* the reaction H2* + F* → HF* + H* on Si-terminated IrSi(011) (axes b < a < c): rev-vdW-DF2 H···H distance in the TS, breaking bond 1.10 Å, transition-state H–F distance for the bond being formed 1.16 Å, modulus of the imaginary harmonic frequency of the transition structure on a rigid slab 950 1/cm, net atomic Bader charges summed over the adsorbate in the transition state -0.78 e, ZPE difference between transition state and initial state 0.02 eV
* gas-phase dissociation RuCpCl(CO)2 → RuCp(CO)2 + Cl: B2GP-PLYP-D3(BJ)//ωB97X-D3(BJ) (remark: not checked against measurements) bond dissociation energy at 0 K 3.34 eV
* cubic BAs (F-43m), C on As's site, charge -1: r2SCAN interatomic separation r(C-B) for the 4 B atoms closest to C 1.72 Å, spring constant along the C–B axis for each of the 4 nearest B atoms 5.4 eV/Å²
* interstitial O in non-crystalline In-Ga oxide of metal ratio In:Ga = 3:1, site where the 0 charge state forms a peroxide anion, one O coordinated to three In at 2.13, 2.32 and 2.38 Å, the other to two In at 2.14 and 2.15 Å: DD-PBE0 (remark: a learned potential made the glass; not checked against measurements, and a related check on crystals missed; one site in one model; includes a lasting rearrangement of the glass) (0/2-) level's depth below the conduction band minimum 1.20 eV, (0/2-) level relative to the valence band maximum 1.81 eV
* polar Pca2₁ Hf0.5Zr0.5O2 with cation-site fractions of 12.5% Y and 12.5% Nb, stress-free, single Hf12Zr12Y4Nb4O64 special quasirandom structure, collective polarization reversal through the nonpolar tetragonal intermediate: HSE06 on r2SCAN+rVV10 geometries (remark: not checked against measurements) switching barrier Eb 30.4 meV per formula unit
* the reaction 2 Ni(CH2CHCH2)Cp(g) + SiCl4(g) + 8/5 H2(g) → Ni2Si(s) + 16/5 CpH(g) + 4 HCl(g): rev-vdW-DF2 (remark: this method missed its lab check, putting depositions too far uphill) reaction energy (electronic) 0.91 eV, ΔG_rxn (200 °C, each gas at 1 bar) -1.06 eV, ΔG_rxn (300 °C, each gas at 1 bar) -1.44 eV, ΔG_rxn (400 °C, each gas at 1 bar) -1.82 eV
* amorphous InGaZnO4 with 6.9 OH per nm², Si atom (bonded to H and 3 N, and to O of the surface) of intact adsorbed SiH(NMe2)3, coverage 0.86 per nm²: r2SCAN+rVV10 (remark: one small patch, and a learned potential made the glass; the surface is metastable, as it has a lower form; at best metastable, as a reacted form is lower) Si–H bond length 1.49 Å, shortest Si–N bond length 1.77 Å, length of the longest silicon–nitrogen bond 1.89 Å, length of the Si-O bond to the substrate 1.92 Å, height along the surface normal, measured from the adsorbate-free slab's topmost heavy atom 0.5 Å
* low quartz (SiO2), platinum replacing silicon, charge 0, spin 1, about C2 symmetry, nucleus: Pt with 4 O at 1.87 to 1.89 Å, part of the defect and with the most spin: r2SCAN on HSE06 geometries site spin magnetisation (Voronoi-cell integration) 0.988 electrons
* thermal ALD of WSi2 on Si-terminated tetragonal WSi2(112) from W(CO)6, then SiH3Cl, doses: 10 Pa for 2 s then 100 Pa for 10 s, with 5 s purges: a mean-field microkinetic model on RPBE//rev-vdW-DF2 (worse than guessing on published processes) (remark: this model missed its lab check; growth from the precursor alone may be false; the model has no sink for the precursor's carbon, so any that stays limits growth; some by-products' volatility is assumed; saturation is unsure, as dense layers rebuild the surface; no growth of WSi2; that may be false, as this functional puts deposition too far uphill) net growth per cycle (GPC) of Si at 400 °C 0.00 atoms/nm², net growth per cycle (GPC) of W at 400 °C 0.00 atoms/nm²
* first intermediate in the aqueous cleavage of the Ge-Si bond of GeH3-SiH3 (a cluster model of SiGe) by F⁻, 3 further explicit waters, etchant at 1 mol/L, direct path with no adduct; at this point: with the bond broken and a new group on the center: ωB97M-V/SMD//B3LYP-D4 Wiberg bond index of the Ge–Si bond to the leaving group 0.06, IAO partial charge of the central Ge 0.83 e, IAO charge on the leaving Si -0.24 e, WBI of the newly formed Ge–F bond 0.52
* gaseous CCl2Br, name: bromodichloromethyl radical: ωB97M-V//ωB97X-D3(BJ) C 2p character of the added electron's orbital in the geometry-optimised anion 37 %, Cl 3p character of the added electron's orbital in the geometry-optimised anion 24 %, C 2s character of the added electron's orbital in the geometry-optimised anion 21 %, Br 4p character of the added electron's orbital in the geometry-optimised anion 15 %, root-mean-square (RMS) radius of the orbital occupied by the extra electron in the geometry-optimized anion 1.8 Å
* Al2Pt (Fm-3m), interstitial carbon atom, in 1 bar CH4 + 1 bar H2, provided no compound precipitates: r2SCAN+rVV10 on rescaled r2SCAN geometries (remark: not checked against measurements; a lower, broken-up form of the interstitial isn't counted) log10 of the equilibrium concentration of dissolved C in atoms per host atom at 100 °C -43.1, log10 of the equilibrium concentration of dissolved C in atoms per host atom at 400 °C -21.4, log10 of the equilibrium concentration of dissolved C in atoms per host atom at 800 °C -11.1
* clean silicon (001) 2×1 surface under an equibiaxial in-plane strain of −1.5%, reaction SiH2Cl2(g) → SiH2Cl* + Cl* (dissociative adsorption; the two halves go to the two atoms of one dimer) at whichever two nearby dimer atoms give the lowest path (bare Si and bare Si), lateral cell area of 2.29 nm²: r2SCAN+rVV10 (remark: this method missed its lab check on barriers) energy barrier measured from the adsorbed state 0.09 eV, relative energy of the transition state (zero = separated reactants) -0.37 eV, reverse reaction barrier 1.93 eV, overall barrier height, largest energy difference between any state and a later, higher one 0.09 eV
* 4H-SiC, vanadium replacing silicon, site 2a, first coordination shell 4 × C, average site–C distance 1.88 Å: r2SCAN with HSE06 band edges (remark: less sure for a partly filled d or f shell; the host's gap may be too narrow; this method missed its lab check) (+/0) level relative to the valence band maximum 1.47 eV, (+/0) level's depth below the conduction band minimum 1.66 eV, (0/-) level relative to the valence band maximum 2.22 eV, (0/-) level's depth below the conduction band minimum 0.92 eV
* Cu(111) with 1/4 ML of substitutional Ru in the topmost layer: r2SCAN+rVV10 (remark: the slab's magnetism may be an artefact; the added element's arrangement is assumed) electron work function 5.0 eV
* Mo (Im-3m), under (112)[11-1] shear, all other stress components relaxed: PBEsol shear stress (true) at 1.4% applied shear strain 1.95 GPa, shear stress (true) at 3.5% applied shear strain 4.79 GPa, shear stress (true) at 7% applied shear strain 9.14 GPa, shear stress (true) at 10.5% applied shear strain 12.6 GPa, shear stress (true) at 14% applied shear strain 15.3 GPa, shear stress (true) at 17.5% applied shear strain 17.1 GPa